DFT results

compound, space group, system, method, computed smallest direct gap [eV]
ordered BeZnS1.5Te0.5, Amm2, pressure: 4 GPa, HSE06, 2.644